| formula | system | functional | remark | result |
|---|---|---|---|---|
| a-In–Ga–Zn–O with cation ratio In:Ga:Zn = 1:3:2 | O atom (bonded to 1 In and 2 Ga; 2.76 Å from the defect) at an O vacancy (charge 0; the missing O was bonded to 3 Ga; nearest metals Ga at 1.6 Å, Ga at 2.5 Å, Zn at 2.6 Å, Ga at 2.6 Å and Ga at 3.3 Å) | LAK on r²SCAN geometries | such values missed their lab check; a learned potential made the glass | ¹⁷O quadrupole coupling constant (C_Q) 4.25 MHz |
| a-In–Ga–Zn–O with cation ratio In:Ga:Zn = 1:2:1 | O atom (bonded to 2 Ga and 1 Zn; 3.22 Å from the defect) at an O vacancy holding one H (charge -1; as H on metal; the missing O was bonded to 1 In and 2 Ga; nearest metals Ga at 1.9 Å, Ga at 1.9 Å, Zn at 3.0 Å, Ga at 3.1 Å and Ga at 3.2 Å) | LAK on r²SCAN geometries | such values missed their lab check; a learned potential made the glass; it may ionize in a larger cell; metals trap two of the electrons, and in HSE06 such forms are almost never as stable as charge +1; includes a lasting rearrangement of the glass | ¹⁷O quadrupole coupling constant (C_Q) -4.77 MHz |
| amorphous In-Ga-Zn oxide (In:Ga:Zn = 3:2:1) | O atom (bonded to 2 In, 1 Ga and 1 Zn at 1.90 to 2.21 Å), defect-free, quenched sample 3 | HSE06 on r²SCAN geometries | such values missed their lab check; a learned potential made the glass | ¹⁷O quadrupole coupling constant (C_Q) 2.85 MHz |
| amorphous In-Ga-O with In:Ga = 2:1 | O atom (bonded to 2 In and 1 Ga; 2.30 Å from the defect) at interstitial H (charge +1; as a hydroxyl; nearest metals In at 2.4 Å, In at 2.4 Å, In at 3.0 Å, Ga at 3.1 Å and Ga at 3.1 Å) | HSE06 on r²SCAN geometries | such values missed their lab check; a learned potential made the glass | ¹⁷O quadrupole coupling constant (C_Q) 6.15 MHz |
| a-In–Ga–Zn–O with cation ratio In:Ga:Zn = 4:1:1 | O atom (bonded to 2 In and 1 Zn; 3.13 Å from the defect) at an O vacancy with one H 2.6 Å away (charge -1; as H on metal; the missing O was bonded to 3 In and 1 Zn; the metals nearest to the vacant site are Ga at 1.7 Å, In at 1.7 Å, In at 2.5 Å, In at 2.9 Å and Zn at 3.2 Å) | DFT-r2SCAN | such values missed their lab check; a learned potential made the glass; metals trap two of the electrons, and in HSE06 such forms are almost never as stable as charge +1 | ¹⁷O quadrupole coupling constant (C_Q) 5.09 MHz; electric field gradient asymmetry parameter 0.31 |
| amorphous Ga-Zn-O with Ga:Zn = 1:5 | O atom (bonded to 2 Ga and 1 Zn; 3.31 Å from the defect) at an O vacancy (charge 0; the missing O was bonded to 1 Ga and 3 Zn; nearest metals Ga at 1.6 Å, Zn at 1.7 Å, Zn at 2.6 Å, Zn at 2.8 Å and Ga at 3.2 Å) | LAK on r²SCAN geometries | such values missed their lab check; a learned potential made the glass; the sign means little, as η is near 1 | ¹⁷O quadrupole coupling constant (C_Q) -4.72 MHz |
| amorphous In-Ga-O with In:Ga = 1:1 | O atom (of a hydroxyl; neighbours Ga at 1.92 Å (which has 4 O), In at 2.17 Å (5 O); H at 0.974 Å; 0.97 Å from the defect) at interstitial H (charge -1; as a hydroxyl; nearest metals Ga at 2.4 Å, In at 2.7 Å, In at 2.8 Å, Ga at 3.0 Å and Ga at 3.1 Å) | LAK on r²SCAN geometries | such values missed their lab check; a learned potential made the glass; it may ionize in a larger cell; metals trap two of the electrons, and in HSE06 such forms are almost never as stable as charge +1; the sign means little, as η is near 1 | ¹⁷O quadrupole coupling constant (C_Q) -7.18 MHz; electric field gradient asymmetry parameter 0.77 |
| a-In–Ga–Zn–O with cation ratio In:Ga:Zn = 1:4:1 | O atom (bonded to 3 In; 2.89 Å from the defect) at interstitial H (charge -1; as H on metal; nearest metals Ga at 1.7 Å, Zn at 1.9 Å, Zn at 2.6 Å, Ga at 3.1 Å and Ga at 3.3 Å) | LAK on r²SCAN geometries | such values missed their lab check; a learned potential made the glass; usually not the lowest form at this charge | ¹⁷O quadrupole coupling constant (C_Q) 3.60 MHz |
| amorphous In-Ga-Zn oxide (In:Ga:Zn = 2:1:2) | O atom (bonded to 2 In and 1 Zn; 3.40 Å from the defect) at an O vacancy with one H 3.5 Å away (charge -1; as H on metal; the missing O was bonded to 1 In, 1 Ga and 1 Zn; the metals nearest to the vacant site are Zn at 1.7 Å, In at 1.9 Å, In at 2.4 Å, Zn at 3.3 Å and In at 3.4 Å) | HSE06 on r²SCAN geometries | such values missed their lab check; a learned potential made the glass; it may ionize in a larger cell; metals trap two of the electrons, and in HSE06 such forms are almost never as stable as charge +1 | ¹⁷O quadrupole coupling constant (C_Q) 5.61 MHz |
| amorphous In-Ga-O with In:Ga = 3:1 | O atom (bonded to 2 In and 1 Ga at 1.82 to 2.08 Å), non-defective cell, melt-quench realization 7 | DFT-r2SCAN | such values missed their lab check; a learned potential made the glass | ¹⁷O quadrupole coupling constant (C_Q) 5.64 MHz; electric field gradient asymmetry parameter 0.52 |
| amorphous Ga-Zn-O with Ga:Zn = 1:1 | O atom (bonded to 2 Ga and 2 Zn; 2.88 Å from the defect) at interstitial H (charge -1; as a hydroxyl; nearest metals Zn at 2.5 Å, Zn at 2.6 Å, Zn at 3.0 Å, Ga at 3.0 Å and Zn at 3.2 Å) | DFT-r2SCAN | such values missed their lab check; a learned potential made the glass; metals trap two of the electrons | ¹⁷O quadrupole coupling constant (C_Q) -3.82 MHz; electric field gradient asymmetry parameter 0.39 |
| a-In–Ga–Zn–O with cation ratio In:Ga:Zn = 10:1:1 | O atom (bonded to 3 Ga and 1 Zn; to 2 Ga and 1 Zn without the defect; 2.70 Å from the defect) at interstitial H (charge -1; as a hydroxyl; nearest metals Zn at 2.5 Å, In at 2.6 Å, In at 2.8 Å, In at 2.9 Å and In at 3.3 Å) | DFT-r2SCAN | such values missed their lab check; a learned potential made the glass; it may ionize in a larger cell; metals trap two of the electrons, and in HSE06 such forms are almost never as stable as charge +1 | ¹⁷O quadrupole coupling constant (C_Q) -3.70 MHz; electric field gradient asymmetry parameter 0.54 |
| amorphous Ga-Zn oxide (Ga:Zn = 5:1) | O atom (bonded to 2 Ga and 1 Zn; 3.60 Å from the defect) at interstitial H (charge +1; as a hydroxyl; nearest metals Ga at 2.4 Å, Ga at 2.5 Å, Ga at 2.9 Å, Ga at 3.0 Å and Ga at 3.0 Å) | HSE06 on r²SCAN geometries | such values missed their lab check; a learned potential made the glass | ¹⁷O quadrupole coupling constant (C_Q) 5.00 MHz |
| amorphous In-Zn-O with In:Zn = 1:1 | O atom (bonded to 3 In and 1 Zn; 2.87 Å from the defect) at an O vacancy (charge 0; the missing O was bonded to 2 In and 2 Zn; nearest metals In at 1.7 Å, In at 2.0 Å, Zn at 2.1 Å, Zn at 2.5 Å and In at 3.6 Å) | DFT-r2SCAN | such values missed their lab check; a learned potential made the glass; the sign means little, as η is near 1 | ¹⁷O quadrupole coupling constant (C_Q) 1.70 MHz; electric field gradient asymmetry parameter 0.98 |
| a-In–Ga–Zn–O with cation ratio In:Ga:Zn = 2:1:3 | O atom (bonded to 1 In and 3 Zn at 1.93 to 2.48 Å), non-defective cell, melt-quench realization 6 | DFT-r2SCAN | such values missed their lab check; a learned potential made the glass; the sign means little, as η is near 1 | ¹⁷O quadrupole coupling constant (C_Q) 2.56 MHz; electric field gradient asymmetry parameter 0.90 |
| amorphous In-Zn-O with In:Zn = 1:2 | O atom (bonded to 1 In and 3 Zn; 2.74 Å from the defect) at an O vacancy (charge +2; the missing O was bonded to 2 In and 2 Zn; nearest metals In at 2.2 Å, Zn at 2.2 Å, In at 2.3 Å, Zn at 2.8 Å and Zn at 3.4 Å) | HSE06 on r²SCAN geometries | such values missed their lab check; a learned potential made the glass; the sign means little, as η is near 1 | ¹⁷O quadrupole coupling constant (C_Q) 1.95 MHz |
| amorphous In-Zn-O with In:Zn = 1:5 | O atom (bonded to 4 Zn; 3.50 Å from the defect) at an O vacancy (charge +2; the missing O was bonded to 4 Zn; nearest metals Zn at 1.9 Å, Zn at 1.9 Å, Zn at 2.1 Å, Zn at 2.3 Å and Zn at 3.4 Å) | LAK on r²SCAN geometries | such values missed their lab check; a learned potential made the glass; includes a lasting rearrangement of the glass | ¹⁷O quadrupole coupling constant (C_Q) -2.19 MHz |
| amorphous In-Ga oxide (In:Ga = 1:5) | O atom (bonded to 1 In and 2 Ga; 3.55 Å from the defect) at an O vacancy (charge 0; the missing O was bonded to 1 In and 2 Ga; nearest metals Ga at 1.3 Å, Ga at 1.4 Å, In at 2.6 Å, Ga at 3.3 Å and In at 3.7 Å) | LAK on r²SCAN geometries | such values missed their lab check; a learned potential made the glass | ¹⁷O quadrupole coupling constant (C_Q) 3.83 MHz |
| a-In–Ga–Zn–O with cation ratio In:Ga:Zn = 1:3:6 | O atom (bonded to 2 Ga and 1 Zn; 3.46 Å from the defect) at an O vacancy holding one H (charge -1; as H on metal; the missing O was bonded to 1 Ga and 3 Zn; nearest metals Zn at 1.9 Å, Zn at 2.0 Å, Ga at 2.1 Å, Zn at 2.7 Å and Ga at 2.8 Å) | LAK on r²SCAN geometries | such values missed their lab check; a learned potential made the glass; metals trap two of the electrons, and in HSE06 such forms are almost never as stable as charge +1 | ¹⁷O quadrupole coupling constant (C_Q) 3.42 MHz |
| a-In–Ga–Zn–O with cation ratio In:Ga:Zn = 1:1:2 | O atom (bonded to 1 Ga and 2 Zn; 3.44 Å from the defect) at an O vacancy with one H 3.1 Å away (charge -1; as H on metal; the missing O was bonded to 2 Ga and 1 Zn; the metals nearest to the vacant site are In at 1.8 Å, Zn at 2.1 Å, Ga at 2.7 Å, In at 3.0 Å and Ga at 3.1 Å) | DFT-r2SCAN | such values missed their lab check; a learned potential made the glass; it may ionize in a larger cell; metals trap two of the electrons, and in HSE06 such forms are almost never as stable as charge +1 | ¹⁷O quadrupole coupling constant (C_Q) 5.54 MHz; electric field gradient asymmetry parameter 0.35 |
| amorphous Ga-Zn-O with Ga:Zn = 2:1 | O atom (bonded to 2 Ga and 1 Zn; 3.17 Å from the defect) at an O vacancy (charge 0; the missing O was bonded to 2 Ga and 1 Zn; nearest metals Ga at 1.4 Å, Zn at 1.7 Å, Ga at 1.8 Å, Zn at 3.3 Å and Ga at 3.5 Å) | LAK on r²SCAN geometries | such values missed their lab check; a learned potential made the glass | ¹⁷O quadrupole coupling constant (C_Q) 4.36 MHz |
| amorphous In-Ga-O with In:Ga = 1:2 | O atom (bonded to 1 In and 2 Ga; 2.44 Å from the defect) at an O vacancy (charge 0; the missing O was bonded to 3 Ga; nearest metals Ga at 1.5 Å, In at 2.2 Å, Ga at 2.8 Å, Ga at 2.9 Å and Ga at 3.4 Å) | DFT-r2SCAN | such values missed their lab check; a learned potential made the glass | ¹⁷O quadrupole coupling constant (C_Q) -5.91 MHz; electric field gradient asymmetry parameter 0.36 |
| amorphous In-Zn oxide (In:Zn = 5:1) | O atom (bonded to 3 In and 1 Zn at 1.91 to 2.26 Å), defect-free, quenched sample 6 | HSE06 on r²SCAN geometries | such values missed their lab check; a learned potential made the glass | ¹⁷O quadrupole coupling constant (C_Q) -1.89 MHz |
| amorphous In-Zn-O with In:Zn = 1:3 | O atom (bonded to 3 In and 1 Zn; 2.75 Å from the defect) at interstitial H (charge +1; as a hydroxyl; nearest metals Zn at 2.2 Å, Zn at 2.5 Å, In at 2.7 Å, In at 2.8 Å and Zn at 2.8 Å) | HSE06 on r²SCAN geometries | such values missed their lab check; a learned potential made the glass | ¹⁷O quadrupole coupling constant (C_Q) 2.20 MHz |
| amorphous Ga-Zn-O with Ga:Zn = 1:2 | O atom (bonded to 1 Ga and 2 Zn; 3.19 Å from the defect) at an O vacancy holding two H (charge +2; as one H on metal and a hydroxyl; the missing O was bonded to 1 Ga and 3 Zn; nearest metals Ga at 1.7 Å, Zn at 2.1 Å, Zn at 2.3 Å, Zn at 2.9 Å and Ga at 3.4 Å) | DFT-r2SCAN | such values missed their lab check; a learned potential made the glass | ¹⁷O quadrupole coupling constant (C_Q) 6.37 MHz; electric field gradient asymmetry parameter 0.25 |
| a-In–Ga–Zn–O with cation ratio In:Ga:Zn = 3:1:2 | O atom (bonded to 2 In and 1 Ga; 2.93 Å from the defect) at an O vacancy (charge +2; the missing O was bonded to 2 In and 1 Zn; nearest metals Zn at 2.2 Å, In at 2.6 Å, In at 2.6 Å, Zn at 2.9 Å and In at 3.1 Å) | HSE06 on r²SCAN geometries | such values missed their lab check; a learned potential made the glass | ¹⁷O quadrupole coupling constant (C_Q) 5.19 MHz |
| a-In–Ga–Zn–O with cation ratio In:Ga:Zn = 1:1:4 | O atom (bonded to 1 In, 1 Ga and 2 Zn; 3.22 Å from the defect) at interstitial H (charge -1; as a hydroxyl; nearest metals Zn at 2.5 Å, In at 2.6 Å, Zn at 2.9 Å, In at 2.9 Å and Zn at 3.4 Å) | DFT-r2SCAN | such values missed their lab check; a learned potential made the glass; metals trap two of the electrons, and in HSE06 such forms are almost never as stable as charge +1; includes a lasting rearrangement of the glass; the sign means little, as η is near 1 | ¹⁷O quadrupole coupling constant (C_Q) -1.89 MHz; electric field gradient asymmetry parameter 0.90 |
| a-In–Ga–Zn–O with cation ratio In:Ga:Zn = 5:1:3 | O atom (bonded to 3 In and 1 Zn; 2.84 Å from the defect) at an O vacancy holding one H (charge +1; as H on metal; the missing O was bonded to 1 In, 1 Ga and 1 Zn; nearest metals Ga at 1.7 Å, Zn at 1.8 Å, In at 2.3 Å, Zn at 3.4 Å and In at 3.5 Å) | DFT-r2SCAN | such values missed their lab check; a learned potential made the glass; the sign means little, as η is near 1 | ¹⁷O quadrupole coupling constant (C_Q) -2.18 MHz; electric field gradient asymmetry parameter 0.93 |
| a-InGaZnO₄ (low density, 4.75 g/cc) | O atom (bonded to 1 Ga and 2 Zn; 2.67 Å from the defect) at an O vacancy holding two H (charge 0; as two H on metals; the missing O was bonded to 1 In and 3 Zn; nearest metals Zn at 1.8 Å, In at 1.9 Å, Zn at 2.0 Å, Zn at 3.2 Å and Zn at 3.2 Å) | DFT-r2SCAN | such values missed their lab check; a learned potential made the glass; includes a lasting rearrangement of the glass | ¹⁷O quadrupole coupling constant (C_Q) 5.35 MHz; electric field gradient asymmetry parameter 0.42 |
| In₂O₃ in the amorphous state | O atom (bonded to 4 In at 2.11 to 2.30 Å), non-defective cell, melt-quench realization 5 | HSE06 on r²SCAN geometries | such values missed their lab check; a learned potential made the glass | ¹⁷O quadrupole coupling constant (C_Q) 2.35 MHz |
| a-In–Ga–Zn–O with cation ratio In:Ga:Zn = 2:3:1 | O atom (bonded to 1 In and 2 Ga; 3.83 Å from the defect) (the higher in coupling of 2 such) at interstitial H (charge +1; as a hydroxyl; nearest metals Ga at 2.5 Å, In at 2.6 Å, In at 2.6 Å, In at 2.8 Å and Zn at 3.2 Å) | DFT-r2SCAN | such values missed their lab check; a learned potential made the glass; includes a lasting rearrangement of the glass | ¹⁷O quadrupole coupling constant (C_Q) 5.44 MHz; electric field gradient asymmetry parameter 0.38 |
| amorphous In-Zn oxide (In:Zn = 2:1) | O atom (bonded to 3 In and 1 Zn; 3.46 Å from the defect) at interstitial H (charge -1; as H on metal; nearest metals Zn at 1.8 Å, In at 1.9 Å, Zn at 2.3 Å, Zn at 2.9 Å and In at 3.5 Å) | DFT-r2SCAN | such values missed their lab check; a learned potential made the glass; usually not the lowest form at this charge | ¹⁷O quadrupole coupling constant (C_Q) 1.56 MHz; electric field gradient asymmetry parameter 0.44 |